Relaxed structures from a DFT study of HCOO adsorbed on Ru(10-15) precovered with 5.9 C2H5 per nm²

They can include metastable forms and reference structures, such as a clean host or a free molecule. Learned potentials proposed many of the starting structures, and made any amorphous part.

A slab (C17H41O2Ru80), relaxed in rev-vdW-DF2 with the first 40 atoms held:
140
Lattice="12.5651 0 0 -1.1695 10.7792 0 0 0 25" pbc="T T F"
Ru 6.883 0.747 6
Ru 6.591 3.442 6
Ru 6.299 6.136 6
Ru 6.006 8.831 6
Ru 0.308 0.034 6.134
Ru 0.016 2.728 6.134
Ru -0.276 5.423 6.134
Ru -0.569 8.118 6.134
Ru 4.544 1.856 6.803
Ru 4.252 4.551 6.803
Ru 3.96 7.246 6.803
Ru 3.667 9.941 6.803
Ru 10.535 1.143 6.937
Ru 10.242 3.838 6.937
Ru 9.95 6.533 6.937
Ru 9.657 9.227 6.937
Ru 2.498 0.271 7.607
Ru 2.205 2.966 7.607
Ru 1.913 5.661 7.607
Ru 1.621 8.355 7.607
Ru 8.196 2.252 7.741
Ru 7.903 4.947 7.741
Ru 7.611 7.642 7.741
Ru 7.318 10.337 7.741
Ru 0.159 1.381 8.411
Ru -0.134 4.075 8.411
Ru -0.426 6.77 8.411
Ru -0.718 9.465 8.411
Ru 6.149 0.667 8.544
Ru 5.857 3.362 8.544
Ru 5.564 6.057 8.544
Ru 5.272 8.752 8.544
Ru 10.385 2.49 9.214
Ru 10.092 5.185 9.214
Ru 9.8 7.88 9.214
Ru 9.508 10.574 9.214
Ru 3.81 1.777 9.348
Ru 3.518 4.471 9.348
Ru 3.225 7.166 9.348
Ru 2.933 9.861 9.348
Ru 8.348 0.916 10.012
Ru 8.039 3.586 10.011
Ru 7.765 6.301 10.012
Ru 7.466 8.981 10.005
Ru 1.777 0.194 10.111
Ru 1.492 2.881 10.125
Ru 1.194 5.574 10.12
Ru 0.893 8.273 10.112
Ru 5.982 2.003 10.757
Ru 5.702 4.692 10.793
Ru 5.394 7.419 10.818
Ru 5.124 10.094 10.787
Ru 11.975 1.293 10.935
Ru 11.692 4.003 10.949
Ru 11.386 6.691 10.938
Ru 11.084 9.395 10.919
Ru 3.953 0.427 11.632
Ru 3.654 3.111 11.626
Ru 3.364 5.844 11.642
Ru 3.036 8.513 11.6
Ru 9.65 2.4 11.697
Ru 9.071 7.816 11.697
Ru 8.739 10.475 11.688
Ru 9.313 5.078 11.753
Ru 1.554 1.54 12.324
Ru 1.278 4.197 12.342
Ru 1.021 6.968 12.286
Ru 0.67 9.59 12.329
Ru 6.96 6.206 12.447
Ru 7.558 0.836 12.49
Ru 7.282 3.557 12.502
Ru 6.713 8.888 12.467
Ru 11.805 2.606 13.11
Ru 11.323 7.945 13.123
Ru 11.052 10.729 13.134
Ru 11.721 5.344 13.183
Ru 5.255 1.932 13.264
Ru 4.96 4.655 13.316
Ru 4.513 10.063 13.271
Ru 4.635 7.285 13.398
H 9.447 5.038 13.669
C 8.317 4.802 13.907
H 1.888 4.601 14.124
H 7.936 5.865 14.133
H 1.156 10.129 14.13
H 2.014 1.091 14.213
C 1.465 0.091 14.337
H 7.983 0.832 14.363
H 7.585 9.148 14.428
C 0.864 4.962 14.524
H 1.67 8.13 14.645
H 3.334 2.267 14.74
C 6.077 10.76 14.671
H 1.117 6.004 14.768
H 3.49 9.746 14.793
O 11.048 0.006 14.891
C 4.245 2.874 14.896
H 3.802 3.912 14.899
H 5.871 5.115 14.917
C 3.781 8.617 14.929
O 11.049 2.265 15.023
H 11.054 5.907 15.026
C 11.093 7.052 15.022
C 5.398 6.154 15.122
H 8.867 3.131 15.185
H 8.927 7.317 15.214
C 6.955 9.64 15.219
C 8.416 4.125 15.282
H 6.337 6.718 15.273
C 2.451 8.045 15.419
H 6.701 0.493 15.481
C 10.773 1.102 15.451
H 0.721 3.09 15.648
H -0.552 7.272 15.596
H 7.419 4.012 15.729
H 2.544 6.985 15.684
H 6.364 8.857 15.711
C 0.65 4.173 15.817
C 9.851 7.542 15.767
H 4.487 8.655 15.772
H 9.882 8.633 15.9
H 7.704 10 15.944
C 0.087 10.751 15.853
H 9.037 4.713 15.981
H -0.401 9.8 16.11
H 0.629 0.79 16.231
C 4.869 2.562 16.255
H -0.335 4.366 16.268
H 2.097 8.576 16.324
H 2.222 0.023 16.387
H 10.231 1.052 16.417
H 5.023 1.478 16.371
H 5.843 3.049 16.407
H 3.745 5.451 16.406
C 4.696 6.001 16.473
H 1.419 4.45 16.563
H 9.769 7.077 16.768
H 4.481 6.976 16.931
H 4.208 2.884 17.08
H 5.34 5.451 17.181

A slab (C17H41O2Ru80), relaxed in rev-vdW-DF2 with the first 40 atoms held:
140
Lattice="12.5651 0 0 -1.1695 10.7792 0 0 0 25" pbc="T T F"
Ru 6.883 0.747 6
Ru 6.591 3.442 6
Ru 6.299 6.136 6
Ru 6.006 8.831 6
Ru 0.308 0.034 6.134
Ru 0.016 2.728 6.134
Ru -0.276 5.423 6.134
Ru -0.569 8.118 6.134
Ru 4.544 1.856 6.803
Ru 4.252 4.551 6.803
Ru 3.96 7.246 6.803
Ru 3.667 9.941 6.803
Ru 10.535 1.143 6.937
Ru 10.242 3.838 6.937
Ru 9.95 6.533 6.937
Ru 9.657 9.227 6.937
Ru 2.498 0.271 7.607
Ru 2.205 2.966 7.607
Ru 1.913 5.661 7.607
Ru 1.621 8.355 7.607
Ru 8.196 2.252 7.741
Ru 7.903 4.947 7.741
Ru 7.611 7.642 7.741
Ru 7.318 10.337 7.741
Ru 0.159 1.381 8.411
Ru -0.134 4.075 8.411
Ru -0.426 6.77 8.411
Ru -0.718 9.465 8.411
Ru 6.149 0.667 8.544
Ru 5.857 3.362 8.544
Ru 5.564 6.057 8.544
Ru 5.272 8.752 8.544
Ru 10.385 2.49 9.214
Ru 10.092 5.185 9.214
Ru 9.8 7.88 9.214
Ru 9.508 10.574 9.214
Ru 3.81 1.777 9.348
Ru 3.518 4.471 9.348
Ru 3.225 7.166 9.348
Ru 2.933 9.861 9.348
Ru 8.348 0.916 10.012
Ru 8.039 3.587 10.011
Ru 7.765 6.301 10.012
Ru 7.466 8.981 10.006
Ru 1.777 0.194 10.11
Ru 1.492 2.881 10.125
Ru 1.194 5.574 10.12
Ru 0.892 8.273 10.112
Ru 5.982 2.003 10.757
Ru 5.701 4.692 10.793
Ru 5.394 7.419 10.818
Ru 5.124 10.094 10.788
Ru 11.975 1.293 10.935
Ru 11.691 4.003 10.949
Ru 11.386 6.691 10.938
Ru 11.083 9.395 10.919
Ru 3.952 0.428 11.632
Ru 3.654 3.111 11.625
Ru 3.364 5.845 11.642
Ru 3.036 8.513 11.601
Ru 9.65 2.401 11.698
Ru 9.071 7.816 11.697
Ru 8.738 10.475 11.688
Ru 9.312 5.078 11.754
Ru 1.553 1.539 12.323
Ru 1.277 4.197 12.342
Ru 1.021 6.968 12.285
Ru 0.67 9.59 12.328
Ru 6.958 6.206 12.447
Ru 7.558 0.836 12.49
Ru 7.282 3.557 12.501
Ru 6.712 8.888 12.467
Ru 11.804 2.605 13.11
Ru 11.322 7.945 13.123
Ru 11.052 10.728 13.134
Ru 11.719 5.344 13.183
Ru 5.254 1.933 13.265
Ru 4.959 4.656 13.317
Ru 4.513 10.064 13.271
Ru 4.634 7.287 13.399
H 9.439 5.049 13.677
C 8.311 4.806 13.908
H 1.885 4.601 14.125
H 7.921 5.866 14.135
H 1.155 10.132 14.129
H 2.015 1.094 14.208
C 1.465 0.094 14.335
H 7.981 0.838 14.363
H 7.58 9.154 14.435
C 0.863 4.966 14.524
H 1.665 8.14 14.643
H 3.325 2.27 14.723
C 6.073 10.767 14.671
H 1.118 6.009 14.763
H 3.492 9.75 14.793
O 11.05 0.002 14.892
C 4.234 2.877 14.891
H 3.79 3.915 14.89
H 5.865 5.115 14.922
C 3.779 8.62 14.929
O 11.056 2.261 15.026
H 11.05 5.908 15.025
C 11.09 7.053 15.021
C 5.389 6.154 15.125
H 8.931 3.164 15.185
H 8.924 7.318 15.211
C 6.95 9.648 15.225
C 8.405 4.121 15.279
H 6.327 6.719 15.281
C 2.445 8.054 15.419
H 6.697 0.503 15.48
C 10.779 1.099 15.455
H -0.556 7.272 15.596
H 0.719 3.099 15.654
H 7.404 3.926 15.688
H 2.533 6.995 15.687
H 6.359 8.867 15.718
C 0.647 4.182 15.819
C 9.847 7.544 15.765
H 4.484 8.655 15.773
H 9.879 8.634 15.897
C 0.09 10.76 15.852
H 8.957 4.744 16.007
H 7.698 10.01 15.951
H -0.396 9.81 16.115
H 0.632 0.801 16.228
C 4.839 2.565 16.258
H -0.339 4.376 16.268
H 2.092 8.589 16.321
H 2.227 0.036 16.383
H 10.24 1.048 16.422
H 5.017 1.484 16.366
H 5.796 3.075 16.435
H 3.727 5.45 16.397
C 4.678 5.999 16.471
H 1.415 4.464 16.565
H 9.765 7.079 16.766
H 4.463 6.974 16.93
H 4.153 2.862 17.073
H 5.317 5.447 17.182

A slab (C17H41O2Ru80), relaxed in rev-vdW-DF2 with the first 40 atoms held:
140
Lattice="12.5651 0 0 -1.1695 10.7792 0 0 0 25" pbc="T T F"
Ru 6.883 0.747 6
Ru 6.591 3.442 6
Ru 6.299 6.136 6
Ru 6.006 8.831 6
Ru 0.308 0.034 6.134
Ru 0.016 2.728 6.134
Ru -0.276 5.423 6.134
Ru -0.569 8.118 6.134
Ru 4.544 1.856 6.803
Ru 4.252 4.551 6.803
Ru 3.96 7.246 6.803
Ru 3.667 9.941 6.803
Ru 10.535 1.143 6.937
Ru 10.242 3.838 6.937
Ru 9.95 6.533 6.937
Ru 9.657 9.227 6.937
Ru 2.498 0.271 7.607
Ru 2.205 2.966 7.607
Ru 1.913 5.661 7.607
Ru 1.621 8.355 7.607
Ru 8.196 2.252 7.741
Ru 7.903 4.947 7.741
Ru 7.611 7.642 7.741
Ru 7.318 10.337 7.741
Ru 0.159 1.381 8.411
Ru -0.134 4.075 8.411
Ru -0.426 6.77 8.411
Ru -0.718 9.465 8.411
Ru 6.149 0.667 8.544
Ru 5.857 3.362 8.544
Ru 5.564 6.057 8.544
Ru 5.272 8.752 8.544
Ru 10.385 2.49 9.214
Ru 10.092 5.185 9.214
Ru 9.8 7.88 9.214
Ru 9.508 10.574 9.214
Ru 3.81 1.777 9.348
Ru 3.518 4.471 9.348
Ru 3.225 7.166 9.348
Ru 2.933 9.861 9.348
Ru 8.347 0.906 10.012
Ru 8.051 3.597 10
Ru 7.76 6.298 10.009
Ru 7.456 8.974 10.008
Ru 1.773 0.193 10.13
Ru 1.462 2.886 10.128
Ru 1.186 5.583 10.138
Ru 0.891 8.275 10.134
Ru 5.987 2.026 10.804
Ru 5.695 4.699 10.786
Ru 5.407 7.409 10.783
Ru 5.129 10.085 10.798
Ru 11.988 1.272 10.907
Ru 11.682 4.008 10.906
Ru 11.399 6.686 10.908
Ru 11.095 9.417 10.92
Ru 3.936 0.447 11.647
Ru 3.595 3.126 11.595
Ru 3.352 5.809 11.635
Ru 3.055 8.499 11.636
Ru 9.637 2.403 11.706
Ru 9.362 5.097 11.709
Ru 9.078 7.8 11.696
Ru 8.762 10.478 11.712
Ru 1.59 1.497 12.319
Ru 0.726 9.655 12.317
Ru 7.57 0.843 12.431
Ru 1.232 4.239 12.366
Ru 0.955 6.907 12.364
Ru 7.312 3.502 12.458
Ru 6.954 6.194 12.485
Ru 6.766 8.919 12.512
Ru 11.816 2.567 13.064
Ru 11.434 5.324 13.134
Ru 11.247 8.098 13.075
Ru 5.272 1.877 13.334
Ru 5.075 4.646 13.258
Ru 4.693 7.31 13.258
Ru 4.402 10.058 13.286
Ru 11.13 10.738 13.335
H 8.776 10.041 14.002
C 7.856 9.47 14.313
O 1.625 4.52 14.448
H 7.33 6.129 14.371
O 1.4 6.771 14.447
H 2.346 2.212 14.509
H 8.096 3.686 14.533
H 3.852 4.11 14.679
C 6.585 5.297 14.683
H 7.371 1.312 14.841
H 3.134 7.729 14.843
H 9.012 7.681 14.773
H 5.451 10.542 14.754
C 6.346 0.878 14.93
H 12.271 2.582 14.895
C 4.326 3.081 14.869
H 11.464 8.193 14.923
C 3.953 8.477 14.913
H 3.324 9.422 14.924
H 7.27 10.211 14.876
C 12.025 1.443 14.995
C 1.673 5.659 14.986
H 1.197 9.343 14.969
C -0.986 9.36 14.98
H 10.22 4.108 15.105
C 10.643 5.125 15.08
H 9.793 5.826 15.072
H 9.851 1.571 15.232
C 3.137 2.208 15.281
C 7.46 4.208 15.296
C 8.301 8.366 15.263
H 3.435 1.163 15.44
H 6.02 5.826 15.47
H 0.347 1.176 15.59
H 7.453 7.771 15.628
H 4.989 3.224 15.731
C 0.368 9.551 15.663
H 10.756 9.573 15.682
C 10.746 1.333 15.828
H 6.864 3.441 15.802
H 8.178 4.62 16.027
H 0.488 10.581 16.029
H 1.985 5.692 16.05
H 10.616 0.317 16.229
H 2.68 2.58 16.218
C 4.718 8.334 16.226
H 8.804 8.787 16.157
C 11.511 5.357 16.31
H -0.585 6.353 16.315
H 5.628 8.947 16.266
C 5.949 0.886 16.411
H -0.255 4.604 16.397
H 5.023 7.29 16.392
H 0.488 8.873 16.529
H 5.003 0.355 16.588
H 10.773 2.025 16.69
H 5.831 1.905 16.805
H 6.723 0.396 17.026
H 4.085 8.621 17.085
H 10.901 5.284 17.23

A slab (C17H41O2Ru80), relaxed in rev-vdW-DF2 with the first 40 atoms held:
140
Lattice="12.5651 0 0 -1.1695 10.7792 0 0 0 25" pbc="T T F"
Ru 6.883 0.747 6
Ru 6.591 3.442 6
Ru 6.299 6.136 6
Ru 6.006 8.831 6
Ru 0.308 0.034 6.134
Ru 0.016 2.728 6.134
Ru -0.276 5.423 6.134
Ru -0.569 8.118 6.134
Ru 4.544 1.856 6.803
Ru 4.252 4.551 6.803
Ru 3.96 7.246 6.803
Ru 3.667 9.941 6.803
Ru 10.535 1.143 6.937
Ru 10.242 3.838 6.937
Ru 9.95 6.533 6.937
Ru 9.657 9.227 6.937
Ru 2.498 0.271 7.607
Ru 2.205 2.966 7.607
Ru 1.913 5.661 7.607
Ru 1.621 8.355 7.607
Ru 8.196 2.252 7.741
Ru 7.903 4.947 7.741
Ru 7.611 7.642 7.741
Ru 7.318 10.337 7.741
Ru 0.159 1.381 8.411
Ru -0.134 4.075 8.411
Ru -0.426 6.77 8.411
Ru -0.718 9.465 8.411
Ru 6.149 0.667 8.544
Ru 5.857 3.362 8.544
Ru 5.564 6.057 8.544
Ru 5.272 8.752 8.544
Ru 10.385 2.49 9.214
Ru 10.092 5.185 9.214
Ru 9.8 7.88 9.214
Ru 9.508 10.574 9.214
Ru 3.81 1.777 9.348
Ru 3.518 4.471 9.348
Ru 3.225 7.166 9.348
Ru 2.933 9.861 9.348
Ru 8.353 0.906 10.021
Ru 8.065 3.591 10.011
Ru 7.747 6.292 10.015
Ru 7.454 8.999 10.016
Ru 1.77 0.198 10.118
Ru 1.489 2.886 10.126
Ru 1.174 5.573 10.107
Ru 0.907 8.284 10.109
Ru 5.99 2.03 10.781
Ru 5.695 4.698 10.808
Ru 5.389 7.404 10.79
Ru 5.098 10.103 10.788
Ru 11.976 1.306 10.938
Ru 11.681 4.009 10.935
Ru 11.093 9.374 10.944
Ru 11.376 6.678 10.952
Ru 3.937 0.438 11.628
Ru 3.324 5.806 11.579
Ru 3.071 8.513 11.612
Ru 3.653 3.137 11.672
Ru 9.354 5.111 11.68
Ru 8.773 10.516 11.705
Ru 9.581 2.393 11.839
Ru 9 7.802 11.759
Ru 1.576 1.54 12.314
Ru 1.288 4.231 12.314
Ru 0.999 6.898 12.303
Ru 0.694 9.633 12.316
Ru 7.537 0.797 12.458
Ru 7.327 3.522 12.455
Ru 6.884 6.19 12.488
Ru 6.703 8.851 12.482
Ru 11.939 2.654 13.119
Ru 11.631 5.379 13.121
Ru 11.398 8.031 13.127
Ru 10.974 10.767 13.102
Ru 5.216 1.962 13.343
Ru 4.651 7.345 13.339
Ru 4.421 9.998 13.304
Ru 4.951 4.578 13.385
H 9.122 7.672 13.602
C 9.057 2.705 13.924
C 8.011 7.955 13.923
H 8.243 3.507 14.123
H 1.17 9.303 14.221
H 9.909 3.296 14.318
H 7.647 6.937 14.293
H 1.394 7.557 14.319
C 0.577 8.334 14.378
H 8.016 0.786 14.486
H 2.227 0.97 14.505
H 3.358 6.678 14.504
H 1.834 4.726 14.58
H 3.014 10.338 14.59
H 9.485 5.569 14.695
C 4.373 0.663 14.833
C 8.786 1.526 14.848
C 3.821 5.664 14.842
C 10.543 5.833 14.873
H 9.051 9.583 14.89
H 9.7 0.938 14.996
H 6.097 2.559 15.001
H 10.538 6.947 14.995
H 5.356 9.644 14.972
C 4.961 8.563 15.109
O 12.192 0.194 15.186
O 12.199 2.454 15.208
C 5.601 3.581 15.182
C 8.338 8.794 15.171
C 2.99 1.122 15.296
C 2.559 4.985 15.379
H 5.906 8.094 15.428
H 7.532 4.633 15.471
H 2.976 2.188 15.555
H 7.455 9.282 15.604
H 5.059 0.673 15.7
H 4.465 5.893 15.704
C 12.263 1.322 15.766
H 8.399 1.853 15.833
H 4.733 3.363 15.826
C 0.095 8.371 15.839
H 2.801 4.058 15.917
H 2.922 8.689 15.937
C 6.63 4.347 16.03
H 8.806 8.177 15.959
H -0.8 8.995 15.962
H 2.029 5.644 16.093
H 2.657 0.551 16.185
H 10.773 4.133 16.216
H -0.404 5.21 16.24
C 11.063 5.19 16.159
H -0.126 7.357 16.192
C 3.959 8.541 16.266
H 6.188 5.279 16.417
H 0.874 8.787 16.503
H 3.998 7.58 16.798
H 12.39 1.309 16.866
H 6.948 3.755 16.908
H 10.654 5.703 17.05
H 4.185 9.328 17.006

A slab (C16H40Ru80), relaxed in rev-vdW-DF2 with the first 40 atoms held:
136
Lattice="12.5651 0 0 -1.1695 10.7792 0 0 0 25" pbc="T T F"
Ru 6.883 0.747 6
Ru 6.591 3.442 6
Ru 6.299 6.136 6
Ru 6.006 8.831 6
Ru 0.308 0.034 6.134
Ru 0.016 2.728 6.134
Ru -0.276 5.423 6.134
Ru -0.569 8.118 6.134
Ru 4.544 1.856 6.803
Ru 4.252 4.551 6.803
Ru 3.96 7.246 6.803
Ru 3.667 9.941 6.803
Ru 10.535 1.143 6.937
Ru 10.242 3.838 6.937
Ru 9.95 6.533 6.937
Ru 9.657 9.227 6.937
Ru 2.498 0.271 7.607
Ru 2.205 2.966 7.607
Ru 1.913 5.661 7.607
Ru 1.621 8.355 7.607
Ru 8.196 2.252 7.741
Ru 7.903 4.947 7.741
Ru 7.611 7.642 7.741
Ru 7.318 10.337 7.741
Ru 0.159 1.381 8.411
Ru -0.134 4.075 8.411
Ru -0.426 6.77 8.411
Ru -0.718 9.465 8.411
Ru 6.149 0.667 8.544
Ru 5.857 3.362 8.544
Ru 5.564 6.057 8.544
Ru 5.272 8.752 8.544
Ru 10.385 2.49 9.214
Ru 10.092 5.185 9.214
Ru 9.8 7.88 9.214
Ru 9.508 10.574 9.214
Ru 3.81 1.777 9.348
Ru 3.518 4.471 9.348
Ru 3.225 7.166 9.348
Ru 2.933 9.861 9.348
Ru 8.35 0.916 10.009
Ru 8.039 3.582 10.007
Ru 7.764 6.299 10.016
Ru 7.467 8.983 10.006
Ru 1.779 0.193 10.114
Ru 1.49 2.884 10.125
Ru 1.196 5.577 10.123
Ru 0.892 8.273 10.115
Ru 5.979 2.004 10.759
Ru 5.702 4.692 10.795
Ru 5.395 7.414 10.819
Ru 5.12 10.09 10.787
Ru 11.967 1.291 10.918
Ru 11.678 4.013 10.93
Ru 11.39 6.693 10.926
Ru 11.076 9.385 10.907
Ru 3.948 0.423 11.638
Ru 3.651 3.111 11.625
Ru 3.032 8.511 11.6
Ru 9.643 2.397 11.728
Ru 3.361 5.84 11.651
Ru 9.067 7.813 11.707
Ru 8.736 10.477 11.718
Ru 9.309 5.076 11.754
Ru 1.563 1.532 12.308
Ru 1.273 4.212 12.343
Ru 1.021 6.955 12.296
Ru 0.658 9.591 12.335
Ru 6.953 6.209 12.45
Ru 7.551 0.833 12.484
Ru 7.291 3.549 12.492
Ru 6.712 8.887 12.466
Ru 11.823 2.614 13.071
Ru 11.314 7.952 13.113
Ru 11.024 10.726 13.071
Ru 11.69 5.34 13.169
Ru 5.245 1.928 13.263
Ru 4.966 4.656 13.321
Ru 4.509 10.06 13.275
Ru 4.644 7.28 13.393
H 9.461 5.042 13.667
C 8.365 4.708 13.936
H 7.918 5.703 14.246
H 7.939 0.9 14.345
H 1.681 4.314 14.263
H 1.054 10.137 14.27
C 1.34 0.066 14.394
H 1.86 1.072 14.374
H 1.656 8.061 14.549
H 7.535 9.173 14.485
C 0.623 4.621 14.594
C 7.222 0.034 14.668
H 3.366 2.242 14.721
H 3.435 9.701 14.777
C 4.239 2.907 14.883
H 3.742 3.921 14.857
H 5.895 5.116 14.933
C 3.75 8.584 14.911
H 12.26 2.596 15.048
H 9.251 3.04 15.004
H 10.994 5.929 15.019
C 11.041 7.07 15.015
C 5.419 6.156 15.126
H 8.875 7.35 15.133
C 8.598 3.9 15.223
H 0.848 5.544 15.156
H 6.351 6.734 15.268
C 2.423 7.944 15.336
C 6.977 9.755 15.264
H 6.666 0.558 15.463
C 0.103 3.537 15.534
H 2.53 6.867 15.522
H 7.654 3.509 15.627
H -0.616 7.285 15.611
C 9.778 7.568 15.722
H 4.436 8.625 15.77
C -0.353 10.628 15.824
H 9.808 8.659 15.861
H 6.43 9.03 15.884
H 7.775 10.206 15.884
H 12.49 0.46 16.035
H 9.078 4.516 16.007
H -0.63 9.576 15.975
H 0.893 3.14 16.2
H 11.843 3.915 16.156
C 4.863 2.653 16.254
H 2.034 8.405 16.266
H 5.108 1.587 16.381
H 5.785 3.227 16.418
H 3.777 5.442 16.418
C 4.712 6.019 16.477
H 1.584 0.107 16.577
H 9.656 7.107 16.721
H 4.465 7 16.908
H 4.163 2.92 17.067
H 5.365 5.508 17.205
